Compound; Case; Functional; Remark; ν̃_harm [1/cm]
OH-terminated α-cristobalite SiO2(101) with 4.9 single Si-OH groups per nm²; "band of the Si-O stretch of OH bonded to Si (mixed with the motion of the slab's own bonds; the higher in wavenumber of 2 such; one mode per cell) at the reacting site after the step O-H* + SiH3(NiPr2) → O-SiH3* + HNiPr2, 1.6 nm² supercell"; rev-vdW-DF2; "such values missed their lab check in r2SCAN+rVV10; another conformer than in r2SCAN+rVV10; the product may have lower forms"; 954
hydroxyl-terminated monoclinic HfO2(-111) with 2.3 terminal and 2.3 bridged OH per nm²; "gain peak (mostly the O-H stretch of hydrogen-bonded OH bonded to two Hf; the 3rd highest in wavenumber of 3 such) in the infrared difference spectrum (after less before, reacting groups only, field normal to the surface, 20 cm-1 line width) of the step O-H* + TaCl5 → O-TaCl4* + HCl, 1.3 nm² supercell"; r2SCAN+rVV10; "such values missed their lab check in r2SCAN+rVV10; the product may have lower forms"; 3062